{"compound": "near-surface O diffusion into the Si-terminated ZrSi2(021) slab", "system": "axes labelled so that c < a < b, coverage 1.6 nm⁻² O, lowest-energy site on the surface to lowest-energy site ≤ 2.58 Å below it", "method": "RPBE on rescaled rev-vdW-DF2 geometries", "remark": "not checked against measurements; a lower route may have been missed", "overall energy barrier without zero-point correction [eV]": 2.78}
{"compound": "out-diffusion of H at Si-terminated MnP-structured RhSi(011)", "system": "with b < a < c, 10.1 H/nm² adsorbed layer (8 per cell), its most weakly bound atom going from the lowest-energy site at depths up to 2.15 Å to the lowest-energy site on the surface, the rest of the layer staying on the surface", "method": "BEEF-vdW on rescaled rev-vdW-DF2 geometries", "remark": "not checked against measurements", "overall energy barrier without zero-point correction [eV]": 0.09}
{"compound": "outward diffusion of B at the Mo(100) surface", "system": "1.3 B atoms/nm², from its most stable site up to 2.15 Å deep to that on the surface", "method": "rev-vdW-DF2", "remark": "not checked against measurements; a host atom moved far off its site; metastable, as a structure with a displaced host atom lies lower; the saddle leads to a state with a displaced host atom", "overall energy barrier without zero-point correction [eV]": 0.56, "change in the energy barrier on including zero-point energy [eV]": -0.03, "ν_0(300 °C) [s⁻¹]": 9.1e+12}
{"compound": "hydroxylated β-Ga2O3(010), with 5.8 terminal OH and 5.8 bridging OH per nm²", "system": "reaction O-In(NMe2)2* + H2O → O-In(NMe2)(OH)* + HNMe2 (co-reactant's ligand exchange; following O-H* + In(NMe2)3 → O-In(NMe2)2* + HNMe2; the grafted In is bonded to one O and two OH of the surface), 1.37 nm² cell", "method": "r²SCAN+rVV10", "remark": "this method missed its lab check on barriers; a barrierless path may exist; a higher saddle may lie on the way; other bonds change too; the path ends above the lowest product, and the step's own rise may be far lower; the saddle covers only a later part of the step", "effective energy barrier including the desorption step (largest climb from any state to any later state) [eV]": 1.29}
{"compound": "outward diffusion of H at the Si/Ti-terminated C54-TiSi2(131) surface", "system": "axes a < b < c, the most weakly bound atom of an adsorbed layer of 9.5 H atoms/nm² (7 per cell), with the others left on the surface, from its most stable site up to 2.15 Å deep to that on the surface", "method": "RPBE on rescaled rev-vdW-DF2 geometries", "remark": "not checked against measurements", "overall energy barrier without zero-point correction [eV]": 0.19}
{"compound": "outdiffusion of atomic oxygen at the cobalt/silicon-terminated CoSi(100) surface", "system": "O coverage 5.1 atoms/nm² (4 per cell), most weakly bound atom moving from its most stable subsurface site (depth ≤ 2.15 Å) to its most stable surface site, the rest staying adsorbed", "method": "rev-vdW-DF2", "remark": "not checked against measurements; the saddle leads to a state with another adatom moved", "overall energy barrier without zero-point correction [eV]": 0.18}
{"compound": "TiN(111) where the next N layer is entirely NH", "system": "reaction N-H* + WF6 → N-WF5* + HF (first ligand exchange), 0.93 nm² slab cell", "method": "RPBE//r²SCAN+rVV10", "remark": "r2SCAN+rVV10 missed its lab check on barriers; a higher saddle may lie on the way; a lower path may exist; the path ends above the lowest product, and the step's own rise may be far lower", "effective energy barrier including the desorption step (largest climb from any state to any later state) [eV]": 2.31}
{"compound": "(111) surface of silicon with one H atop every top-layer Si atom", "system": "etch step (*Si)SiF3 + F(g) → *Si• + SiF4(g) (F• breaking the last Si-Si back bond), lateral cell area of 1.15 nm²", "method": "rev-vdW-DF2//r²SCAN+rVV10", "remark": "r2SCAN+rVV10 missed its lab check on barriers; its electronic state is in doubt; no saddle was found; semilocal DFT tends to lower or remove radicals' barriers", "overall activation barrier including product desorption (maximum energy increase from any state to a subsequent one) [eV]": 0.20}
{"compound": "inward diffusion of H at the Cu(100) surface", "system": "the most weakly bound atom of an adsorbed layer of 10.2 H atoms/nm² (6 per cell), with the others left on the surface, from its most stable site on the surface to that up to 2.15 Å deep", "method": "r²SCAN+rVV10 on rescaled rev-vdW-DF2 geometries", "remark": "not checked against measurements; metastable, as a structure with another adatom moved lies lower; a lower minimum on the outer side makes the barrier from there higher; the saddle leads to a state with another adatom moved", "overall energy barrier without zero-point correction [eV]": 0.41}
{"compound": "inward diffusion of N at the Ni/Si-terminated NiSi(010) surface", "system": "axes b < a < c, the most weakly bound atom of an adsorbed layer of 5.2 N atoms/nm² (3 per cell), with the others left on the surface, from its most stable site on the surface to that up to 2.15 Å deep", "method": "rev-vdW-DF2", "remark": "not checked against measurements", "overall energy barrier without zero-point correction [eV]": 2.42, "change in the energy barrier on including zero-point energy [eV]": -0.03, "ν_0(300 °C) [s⁻¹]": 7.3e+12}
{"compound": "La2O3 (0001) (hexagonal, hydroxylated, 10.0 OH/nm²)", "system": "reaction O-H* + TiCl4 → O-TiCl3* + HCl (first ligand exchange), 1.20 nm² slab cell", "method": "ωB97M-V//r²SCAN+rVV10", "remark": "r2SCAN+rVV10 missed its lab check on barriers; other bonds change too; the path ends above the lowest product, and the step's own rise may be far lower; the products lie above the transition state; the saddle covers only part of the step", "effective energy barrier including the desorption step (largest climb from any state to any later state) [eV]": 2.14}
{"compound": "fluorinated alpha-Al2O3(0001), 10.2 F/nm²", "system": "ligand transfer F* + AlCl2(CH3) → Cl* + AlFCl(CH3), which hands Cl to a top Al atom (originally bonded to 2 O and 2 F), lateral cell area of 1.37 nm²", "method": "ωB97M-V//r²SCAN+rVV10", "remark": "r2SCAN+rVV10 missed its lab check on barriers; a higher saddle may lie on the way; a lower path may exist; a more strongly bound state lies off this path; the starting site has a lower form", "overall activation barrier including product desorption (maximum energy increase from any state to a subsequent one) [eV]": 1.58}
{"compound": "α-cristobalite SiO2(101) with 4.9 single silanols per nm²", "system": "reaction O-AlMe2* + H2 → O-AlHMe* + CH4 (co-reactant's ligand exchange; following O-H* + AlMe3 → O-AlMe2* + CH4; the grafted Al is bonded to one O and one OH of the surface), 1.63 nm² cell", "method": "RPBE//r²SCAN+rVV10", "remark": "r2SCAN+rVV10 missed its lab check on barriers; includes a rearrangement after desorption", "overall E_a (max. rise from any state to a later state, incl. desorption) [eV]": 1.62}
{"compound": "amorphous-phase HfF4", "system": "ligand transfer F* + Al(C2H5)3 → C2H5* + AlF(C2H5)2, which hands C2H5 to a top Hf atom (originally bonded to 6 F), lateral cell area of 1.39 nm²", "method": "rev-vdW-DF2//r²SCAN+rVV10", "remark": "r2SCAN+rVV10 missed its lab check on barriers; a higher saddle may lie on the way; a lower path may exist; a more strongly bound state lies off this path; one site of one small amorphous model", "overall activation barrier including product desorption (maximum energy increase from any state to a subsequent one) [eV]": 1.71}
{"compound": "diffusion of subsurface B toward the Ru(10-10) surface", "system": "absorbed B (up to 2.15 Å deep) to adsorbed, each in its lowest-energy site, 1.4 atoms/nm²", "method": "BEEF-vdW on rescaled rev-vdW-DF2 geometries", "remark": "not checked against measurements; a host atom moved far off its site", "overall energy barrier without zero-point correction [eV]": 0.84}
{"compound": "4H-SiC(0001) with a monolayer of H (one on each outermost Si atom)", "system": "etch step (*C)3Si• + F2(g) → (*C)3SiF + F(g) (the dangling bond taking F from F2), periodic slab with a lateral area of 0.98 nm²", "method": "RPBE//r²SCAN+rVV10", "remark": "r2SCAN+rVV10 missed its lab check on barriers; no saddle was found; on the hexagonally stacked one of this polytype's two terraces; other bonds change too; semilocal DFT tends to lower or remove radicals' barriers", "overall E_a (max. rise from any state to a later one, incl. desorption) [eV]": 2.26}
{"compound": "hydroxylated monoclinic HfO2(-111), with 2.3 terminal OH and 2.3 bridging OH per nm²", "system": "reaction O-H* + Mn(iPr-amd)2 → O-Mn(iPr-amd)* + HiPr-amd (first ligand exchange; iPr-amd = N,N'-diisopropylacetamidinato), 1.31 nm² cell", "method": "HSE06-D3(BJ)//r²SCAN+rVV10", "remark": "r2SCAN+rVV10 missed its lab check on barriers; a barrierless path may exist", "effective energy barrier including the desorption step (largest climb from any state to any later state) [eV]": 1.12}
{"compound": "outward diffusion of O at the Ti(0001) surface", "system": "1.9 O atoms/nm², from its most stable site 2.15 to 4.3 Å deep to that up to 2.15 Å deep", "method": "r²SCAN+rVV10 on rescaled rev-vdW-DF2 geometries", "remark": "the same calculation in rev-vdW-DF2 missed its lab check; magnetic, but relaxed without spin; a lower route may have been missed", "overall energy barrier without zero-point correction [eV]": 2.32}
{"compound": "Ge(111), with one H on each top Ge atom", "system": "etch step (*Ge)GeF3 + HF(g) + HF(g) → *GeH + GeF4(g) + HF(g) (HF breaking the last Ge-Ge back bond, with a second HF as the proton's relay; once the site has reacted with 2 HF), 1.25 nm² cell", "method": "HSE06-D3(BJ)//r²SCAN+rVV10 with a ωB97M-V cluster correction", "remark": "r2SCAN+rVV10 missed its lab check on barriers; a better way to the gas may need less; other bonds change too; the product probably lies well above its usual form", "overall E_a (max. rise from any state to a later one, incl. desorption) [eV]": 2.48}
{"compound": "near-surface diffusion of atomic S into the Rh(100) slab", "system": "S coverage 1.7 nm⁻², inward, lowest-energy surface site → lowest-energy site at 2.15–4.3 Å depth", "method": "r²SCAN+rVV10 on rescaled rev-vdW-DF2 geometries", "remark": "not checked against measurements; the saddle leads to a state with a displaced host atom", "overall energy barrier without zero-point correction [eV]": 5.04}
{"compound": "α-AlF3(01-12) at its sixfold site", "system": "ligand transfer F* + B(CH3)3 → CH3* + BF(CH3)2, which hands CH3 to a top Al atom (originally bonded to 6 F), 1.92 nm² cell", "method": "HSE06-D3(BJ)//r²SCAN+rVV10", "remark": "r2SCAN+rVV10 missed its lab check on barriers; a higher saddle may lie on the way; a more strongly bound state lies off this path; the saddle may be that of another motion", "overall activation barrier including product desorption (maximum energy increase from any state to a subsequent one) [eV]": 1.16}
{"compound": "clean bixbyite Y2O3(111) surface", "system": "etch step *OH + *OH → *O + H2O(g) (H2O forming from OH and a neighbouring OH; once the site has reacted with 2 HBr), periodic slab with a lateral area of 1.94 nm²", "method": "RPBE//r²SCAN+rVV10", "remark": "not checked against measurements; a better way to the gas may need less; the initial surface may have a lower form; the saddle may be that of another motion", "overall E_a (max. rise from any state to a later one, incl. desorption) [eV]": 2.72}
{"compound": "β-Si3N4(0001) surface with 6.0 NH2/nm² and 6.0 NH/nm²", "system": "reaction N-H* + V(NMe2)4 → N-V(NMe2)3* + HNMe2 (first ligand exchange), 1.50 nm² slab cell", "method": "rev-vdW-DF2//r²SCAN+rVV10", "remark": "r2SCAN+rVV10 missed its lab check on barriers; includes a rearrangement after desorption", "effective energy barrier including the desorption step (largest climb from any state to any later state) [eV]": 1.42}
{"compound": "CuCl(110)", "system": "ligand transfer Cl* + Zn(C2H5)2 → C2H5* + ZnCl(C2H5), which hands C2H5 to a top Cu atom (originally bonded to 3 Cl), 1.60 nm² cell", "method": "rev-vdW-DF2//r²SCAN+rVV10", "remark": "r2SCAN+rVV10 missed its lab check on barriers; other bonds change too; the product has a lower form; the saddle may be that of another motion; the whole slab distorted, so it may not be the real surface", "overall activation barrier including product desorption (maximum energy increase from any state to a subsequent one) [eV]": 1.19}